DFT-PBEsol predicts that a neutral Cs vacancy in Cs2ZnSi in Cmcm (32-atom cell, from the pure elements) has a defect formation energy of 0.86 eV.

DFT-PBEsol gives PSe2Y3 in P-3m1 a cell volume per atom of 22.7 A^3/atom.

SOGGA gives ordered TiTa0.5Nb0.5RuAl5 in I4/mmm a formation enthalpy of -0.31 eV atom⁻¹.

r2SCAN+SOC predicts that a (100)-oriented Pt2Rh5 surface in I4/mmm (film thickness 5.4 Å) (remark: doubtful: the cells may differ in a second way, such as a distortion that only some of them made, so their differences needn't come from the stated change) has a DOS near EF (about ±0.2 eV) of 1.808 states/eV per atom.

MACE-MPA-0 (machine-learned potential) gives BeCd2HgTe4 in I-42m a single-crystal elastic constant C44 of 21.79 GPa, a maximum phonon frequency at Γ (simulation cell) of 424.8 cm^-1, an energy relative to the composition-weighted average of BeCd3Te4 and BeHg3Te4 in their I-42m forms of -0.193 meV/atom, a VRH Poisson's ratio of 0.329, a speed of sound (longitudinal, polycrystalline) of 3.138 km s⁻¹ and a polycrystalline transverse sound velocity of 1.585 km s⁻¹.

AM05 gives a Sb-on-Si substitution in Nb3Si2 in P4/mbm (on 1 of 12 sublattice sites) a DOS near EF (about ±0.4 eV) of 0.620 states/eV per atom.

hybrid DFT (HSE06) gives a Nb-on-vanadium substitution in C2N2Ti3V in P4/mmm (on 1 of 4 sublattice sites) a substitutional energy of -0.33 eV.

DFT-PBEsol gives a neutral Pd vacancy defect (next to 8 Pd and 4 Ta) in BiPd6Ta in P4/mmm (32-atom host supercell) a DOS near EF (about ±0.4 eV) of 0.554 states/eV per atom.

hybrid DFT (HSE06) gives a neutral Au-on-As antisite in As2AuCs3K2 in R-3m (32-atom host supercell) a calculated widest gap in the density of states around EF of 0.710 eV.

DFT-PBEsol predicts that a neutral Ni vacancy defect in Hf2Ni3Pt3 in P63/mmc (48-atom supercell, elemental reference states) has a defect formation energy of 1.71 eV.

MACE-MPA-0 (machine-learned potential) predicts that a (110)-oriented CuNi2Ti surface in P4/mmm (film thickness 6.4 Å) has a surface energy of 1.64 J m-2.

hybrid DFT (HSE06) gives ordered NbAs0.125P0.875 in Amm2 a DOS near EF (about ±0.4 eV) of 0.152 states/eV per atom.

r2SCAN+D3(BJ) predicts that a (100)-oriented AlSiSrZn2 surface in I4mm (film thickness 6.4 Å) has a calculated energy gap of 0.00 eV.

DFT (r2SCAN) predicts that ordered ScHf1.5Zr0.5Zn3 in I4mm has a formation enthalpy of -0.30 eV atom⁻¹.

MACE-MPA-0 (machine-learned potential) predicts that a vanadium-on-Cd substitution (site 4 of 4) in ordered Cd0.8Hg0.2Se0.2Te0.8 in Cm (on 1 of 12 sublattice sites) has a substitutional energy of 1.47 eV.

HISS gives a neutral Al vacancy defect in AlC2SnTi4 in P-6m2 (32-atom host supercell) a DOS near EF (about ±0.4 eV) of 0.377 states/eV per atom.

HISS gives C7Nb2PSi2Ta4 in Cm (middle pair) (remark: doubtful: it includes the strain energy of another functional's geometry) a binding energy Eb of the defect pair (negative for attraction) of -2.468 eV.

DFT-PBEsol predicts that Co substituting for Pt (5-fold site) in GdPt2Si2 in P4/nmm (25% Co) has a DOS near EF (about ±0.4 eV) of 0.571 states/eV per atom, a DOS spin polarization near EF of -9.89 %, a total spin moment ms of the cell of 14.18 μB and a largest atomic spin magnetic moment of 6.996 μB.

DFT-PBEsol predicts that ordered Mg0.5Zn0.5Te in Pmn21 has a compression modulus of 43 GPa.

TM gives a neutral Al self-interstitial in AlHg2LiSe4 in I-4 (40-atom host supercell) a calculated widest gap in the density of states around EF of 0.687 eV and a calculated energy gap between occupied and unoccupied states of 0.000 eV.

DFT (LDA) predicts that the (100) surface of Cu2FeSnS4 in I-42m (13.5 Å film) (remark: not the ground state) has a magnetic moment of 0.45 Bohr magnetons per atom.

optB86b-vdW predicts that Pd substituting for Sb in SnSb2Te4 in R-3m (1 in 8) (remark: doubtful: it includes the strain energy of another functional's geometry) has a substitutional energy of 0.38 eV.

MACE-MPA-0 (machine-learned potential) gives a neutral Rh vacancy defect (next to 10 Mg) in LaMg9Rh3 in P-1 (26-atom supercell, elemental reference states) a defect formation energy of 1.92 eV.

BEEF-vdW predicts that a sheet of In2ScSe4 in R-3m (number of layers: 2) has a vacuum work function of 4.43 eV.

DFT-PBEsol predicts that Ge2NbRu3 in P4/mmm has a formation enthalpy of -0.29 eV atom⁻¹.

MS-PBEl gives a Zn-on-Nb substitution (site 3 of 3) in Nb5Si3 in Fmmm (on 1 of 20 sublattice sites) a DOS near EF (about ±0.4 eV) of 0.382 states/eV per atom.

hybrid DFT (HSE06) predicts that a (110)-oriented CaLa2Zn surface in P4mm (film thickness 12.9 Å) has a DOS near EF (about ±0.2 eV) of 0.881 states/eV per atom.

r2SCAN-L gives a neutral Y-on-Ir antisite in InIrY2 in P4/mmm (32-atom host supercell) a DOS near EF (about ±0.4 eV) of 0.631 states/eV per atom.

DFT-PBEsol predicts that a (110)-oriented Pd4Ti surface in I4/m (film thickness 8.7 Å) has a DOS near EF (about ±0.2 eV) of 0.751 states/eV per atom.

PBEsol+DMFT predicts that a (110)-oriented full-Heusler Co2GaV surface (film thickness 6.0 Å) has a maximum dynamically screened moment of a d shell in the paramagnetic state of 0.437 μB, a max. d-shell μ_inst of 1.971 μB and a quasiparticle mass renormalisation of 1.520.

MS-PBEl predicts that a Ba-on-Rb substitution in Br3RbTl in R-3 (on 1 of 6 sublattice sites) (remark: doubtful: the moment doesn't fit the electron count, so bands are partly filled on this k-mesh) has a total spin moment ms of the cell of 0.556 μB and a largest atomic spin magnetic moment of 0.136 μB.

hybrid DFT (HSE06) gives a (010) film of AlCaNi (approximately 8 Å thick, indexed in the ordered unit cell, with Pd on the outermost Ni sites) a vacuum work function of 3.01 eV.